Simulation summary

Compound, Symmetry, System, Functional, Remark, Result
Fe4Co2Pt5Ni5, Amm2, "Ga substituting for Pt (next to 2 Co, 4 Fe, 2 Ni and 4 Pt), 1 in 10", r²SCAN, -, "near-Fermi-level density of states (DOS, window half-width ≈ 0.4 eV) 0.559 states/eV per atom; spin polarization near EF -47.15 %; net spin magnetic moment per cell 43.08 μB; largest atomic spin magnetic moment 3.335 μB"
Sc3PTe, "P2_1/m, No. 11", "selenium on the tellurium site (Se_Te), 1 in 6", r2SCAN+SOC, -, "near-Fermi-level density of states (DOS, window half-width ≈ 0.4 eV) 0.739 states/eV per atom"
Hf2NiCu3Al2, "P3m1, No. 156", "scandium on the hafnium site (Sc_Hf) (14-fold site), 1 in 8", HSE, -, "near-Fermi-level density of states (DOS, window half-width ≈ 0.4 eV) 0.334 states/eV per atom"
h-ditungsten trinitride, -, "arsenic on the nitrogen site (As_N) (3-fold site), 1 in 24", HSE12s, -, "near-Fermi-level density of states (DOS, window half-width ≈ 0.4 eV) 0.228 states/eV per atom"
Ra2ScPtO6, "Fm-3m, No. 225", "chlorine on the oxygen site (Cl_O), 1 in 24", optB86b-vdW, -, "near-Fermi-level density of states (DOS, window half-width ≈ 0.4 eV) 0.513 states/eV per atom"
Nb2Cr3Fe, "R-3m, No. 166", -, SOGGA, -, "near-Fermi-level density of states (DOS, window half-width ≈ 0.4 eV) 1.220 states/eV per atom; spin polarization near EF 10.23 %; largest atomic spin magnetic moment 1.427 μB"
Ti5Pd2NiSi8, Pm, -, r²SCAN, -, "near-Fermi-level density of states (DOS, window half-width ≈ 0.4 eV) 0.420 states/eV per atom"
HfZr2NbN4, "R-3m, No. 166", "carbon on the nitrogen site (C_N) (next to 3 Hf and 3 Zr), 25% C", r²SCAN, -, "near-Fermi-level density of states (DOS, window half-width ≈ 0.4 eV) 0.291 states/eV per atom"
Ti2NbRu3, "P4/mmm, No. 123", "palladium on the ruthenium site (Pd_Ru) (site 3 of 4), 4.17% Pd", r²SCAN, "doubtful: the cells may differ in a second way, such as a distortion that only some of them made, so their differences needn't come from the stated change", "near-Fermi-level density of states (DOS, window half-width ≈ 0.4 eV) 0.606 states/eV per atom"
2H-VS2, P63/mmc, "Sc substituting for V, 1 in 8", vdW-DF-C09, -, "near-Fermi-level density of states (DOS, window half-width ≈ 0.4 eV) 0.644 states/eV per atom; spin polarization near EF -7.27 %; net spin magnetic moment per cell 2.385 μB; largest atomic spin magnetic moment 0.624 μB"
SrAuAs, "P-6m2, No. 187", "copper on the gold site (Cu_Au) (site 2 of 2), 1 in 12", GGA-PBEsol, -, "near-Fermi-level density of states (DOS, window half-width ≈ 0.4 eV) 0.182 states/eV per atom"
Mg2LaCo9, "C2/m, No. 12", "neutral cobalt vacancy (V_Co) (12-fold site), 36-atom cell", r²SCAN, -, "near-Fermi-level density of states (DOS, window half-width ≈ 0.4 eV) 0.768 states/eV per atom; spin polarization near EF -59.40 %; net spin magnetic moment per cell 40.69 μB; largest atomic spin magnetic moment 1.923 μB"
Sc2TiRh5B2, "P4/mbm, No. 127", "hafnium on the scandium site (Hf_Sc), 1 in 8", GGA-PBEsol, -, "near-Fermi-level density of states (DOS, window half-width ≈ 0.4 eV) 0.326 states/eV per atom"
Sr3CaZn4, "P4/mmm, No. 123", "tungsten on the calcium site (W_Ca), 1 in 4", BEEF-vdW, -, "near-Fermi-level density of states (DOS, window half-width ≈ 0.4 eV) 0.742 states/eV per atom"
Zn3PbSe4, "Pm-3m, No. 221", -, r²SCAN, -, "near-Fermi-level density of states (DOS, window half-width ≈ 0.4 eV) 0.157 states/eV per atom"
CoPtNi3Al3, "Pm, No. 6", "neutral aluminum-on-nickel antisite defect (Al_Ni) (site 2 of 3), 24-atom cell", AM05, -, "near-Fermi-level density of states (DOS, window half-width ≈ 0.4 eV) 0.547 states/eV per atom"
Ca4MgSn3, "C2/c, No. 15", "neutral calcium-on-tin antisite defect (Ca_Sn) (next to 8 Ca and 2 Sn), 32-atom cell", HSE, doubtful, "near-Fermi-level density of states (DOS, window half-width ≈ 0.4 eV) 0.146 states/eV per atom"
ZrMoSi4C6, Pmm2, "neutral C-on-Si antisite (site 3 of 4), 48-atom cell", HSE, -, "near-Fermi-level density of states (DOS, window half-width ≈ 0.4 eV) 0.143 states/eV per atom"
Sn2AsTe, "R-3m, No. 166", -, rMS-RPBEl, -, "near-Fermi-level density of states (DOS, window half-width ≈ 0.4 eV) 0.461 states/eV per atom"
Ag2SnGeSi2P6, P1, -, LDA, -, "near-Fermi-level density of states (DOS, window half-width ≈ 0.4 eV) 0.137 states/eV per atom"
MgHf3Pd4, P4/mmm, -, LDA, -, "near-Fermi-level density of states (DOS, window half-width ≈ 0.4 eV) 0.835 states/eV per atom"
MgLaPd2Ga, "I-4m2, No. 119", "zirconium on the lanthanum site (Zr_La), 1 in 5", r²SCAN, -, "near-Fermi-level density of states (DOS, window half-width ≈ 0.4 eV) 0.540 states/eV per atom"
Co6Zn2CdSi3, Cmmm, -, LDA, -, "near-Fermi-level density of states (DOS, window half-width ≈ 0.4 eV) 0.559 states/eV per atom"
Ca2RhPt3Sn4, "P-4m2, No. 115", -, r²SCAN, -, "near-Fermi-level density of states (DOS, window half-width ≈ 0.4 eV) 0.432 states/eV per atom"
RhPtAl2, "Cmmm, No. 65", "neutral rhodium-on-platinum antisite defect (Rh_Pt), 32-atom cell", r²SCAN, -, "near-Fermi-level density of states (DOS, window half-width ≈ 0.4 eV) 0.293 states/eV per atom"
La4Ir3Cu, "Pmm2, No. 25", "neutral copper-on-iridium antisite defect (Cu_Ir) (site 2 of 3), 32-atom cell", MS-PBEl, -, "near-Fermi-level density of states (DOS, window half-width ≈ 0.4 eV) 0.620 states/eV per atom"
Ba2Ag4Bi3Sb, "C222, No. 21", "lead on the bismuth site (Pb_Bi) (5-fold site), 1 in 9", r²SCAN, -, "near-Fermi-level density of states (DOS, window half-width ≈ 0.4 eV) 0.366 states/eV per atom"
Ti2MoC2Si, "P-6m2, No. 187", -, BEEF-vdW, -, "near-Fermi-level density of states (DOS, window half-width ≈ 0.4 eV) 0.432 states/eV per atom"
L12 MnPt3, -, "silicon on the platinum site (Si_Pt), 1 in 24", GGA-PBEsol, doubtful, "near-Fermi-level density of states (DOS, window half-width ≈ 0.4 eV) 0.674 states/eV per atom"
La2RuFeSi4, "Amm2, No. 38", "neutral iron-on-silicon antisite defect (Fe_Si) (site 2 of 4), 32-atom cell", HSE, -, "near-Fermi-level density of states (DOS, window half-width ≈ 0.4 eV) 0.325 states/eV per atom; spin polarization near EF 20.03 %; net spin magnetic moment per cell 11.34 μB; largest atomic spin magnetic moment 3.031 μB"
Hf6RuAl2, "P-62m, No. 189", "neutral hafnium vacancy (V_Hf) (13-fold site), 27-atom cell", HSE, -, "near-Fermi-level density of states (DOS, window half-width ≈ 0.4 eV) 0.702 states/eV per atom"
TaPd, P4/nmm, "Mg substituting for Pd, 1 in 16", SCAN+rVV10, -, "near-Fermi-level density of states (DOS, window half-width ≈ 0.4 eV) 0.639 states/eV per atom"